DFT results

Formula & System & Method & Remark & Result \\
\hline
slab model of the orthorhombic Pca21 HfO₂ (001) surface (free-standing, 6 cation layers) & slab at +3% equibiaxial strain, polar axis along [001], coverage of 1 OH⁻ (positive face) and 1 H⁺ (negative face) per 28 Å² & one-shot HSE06 on r2SCAN+rVV10 orbitals and geometries & not checked against measurements; sensitive to the arrangement of H; the k-mesh can miss a band edge & Eea relative to the bulk conduction-band edge (positively polarised face) 1.45 eV; electron affinity from the bulk CBM at the negative polar surface 0.91 eV \\
a free-standing (001) film of 6 cation layers cut from polar orthorhombic (Pca21) Hf0.5Zr0.5O2 & polar axis c, Hf and Zr in alternate planes, with 2 NH3 taken up on each face per 26 Å² cell, faces named by its polarization as cut & one-shot HSE06 on r2SCAN+rVV10 orbitals and geometries & not checked against measurements; the lowest empty level may be a vacuum state; the film left that phase as it relaxed, and what it became depends on the search; sensitive to the arrangement of H; the k-mesh can miss a band edge & electron affinity (EA) on the face with positive polarisation charge 0.53 eV; EA of the negatively polarized surface 1.69 eV; computed E_gap (counting any surface states) 3.97 eV \\
antipolar Pbca ZrO₂ (001) slab in vacuum (6 cation layers) & 10.1 × 5.3 × 5.1 Å cell setting, bare surfaces, lateral lattice parameters relaxed, areas from the unrelaxed slab & r2SCAN+rVV10 & not checked against measurements; the k-mesh can miss a band edge & mean electron affinity χ of the two faces, referenced to the bulk conduction band minimum 2.84 eV \\